Within r2SCAN, β-PdH is found to have a cohesive energy of 3.28 eV per atom. In experiments on it, the cohesive energy is 3.29 eV per atom.